Simulation summary

Calculations on Rh2ZnB (Cmcm) with DFT (PBEsol) yield an elastic-constant Debye temperature TD of 438.4 K.